DFT results

When LiH3As2O7 (space group C2/m) is calculated with r2SCAN, the energy above hull (E_hull) is 0.0 meV per atom, the E_coh is 4.00 eV atom⁻¹ and the mass per unit volume is 3.38 g/cc.

We ran r2SCAN+rVV10 on Ba6TeSe2S3 (space group C2/m) (at 300 K) and found that its lattice thermal conductivity (κ_l) along [100] is 3.5 W/(m·K), its lattice thermal conductivity along the b axis is 3.4 W/(m·K) and its c-axis phonon thermal conductivity k_ph is 3.4 W/(m·K).

We ran HSE06 with spin–orbit coupling on ScHCl (space group R-3m) and found that its undoped electrical conductivity over relaxation time at room temperature is 33 ×10¹⁸ per Ω m s, its undoped electrical conductivity over relaxation time at 600 K is 35 ×10¹⁸ per Ω m s and its undoped electrical conductivity over relaxation time at 900 K is 38 ×10¹⁸ per Ω m s.

We ran r2SCAN on Zr2PdCu3In2 (space group P-4m2) and found that its unscreened plasma energy ħω_pl is 4.0 eV, its Fermi velocity v_F (rms) is 0.67 ×10⁶ m/s, its density of states at the Fermi level for both spins is 0.23 per eV per atom, its electron–phonon mass-enhancement parameter λ is 0.23, its λ_tr is 0.26 and its phonon energy at which the cumulative transport electron-phonon coupling reaches half its total is 11 meV.

When Ag2CdI4 (space group I-42m) is calculated with r2SCAN+rVV10, the constant-volume specific heat capacity at 298 K is 0.206 J g⁻¹ K⁻¹.

When CaHfO3 (calcium hafnium oxide) (space group P4mm) is calculated with r2SCAN, the Fröhlich polaron constant α of conduction electrons is 2.89, the polaron binding energy for electrons is 180 meV, the e⁻ polaron eff. mass is 1.2 m_e, the dimensionless Fröhlich hole–phonon coupling constant is 5.35, the hole-polaron binding energy E_b is 344 meV and the average longitudinal optical (LO) phonon energy is 59 meV.

We ran r2SCAN on LuY7O12 (space group I2_12_12_1) and found that its ω_LO,max is 622 cm^-1.

We ran r2SCAN+U+rVV10 on CrRhBr6 (space group C2) and found that its highest lattice vibrational frequency is 289 cm^-1, its zone-center wavenumber ν_LO of the highest longitudinal mode is 287 cm^-1, its phonon band center is 153 cm^-1, its T_D derived from the average phonon frequency is 293 K, its maximum phonon gap is 39 cm^-1 and its zero-point energy correction is 28.4 meV per atom.